Crystal, System, Theory, "E(anion, optimized) − E(anion, neutral geometry) [eV]"
gaseous Co(EtCp)(OH), name: (ethylcyclopentadienyl)(hydroxo)cobalt, ωB97M-V//ωB97X-D3(BJ), -0.14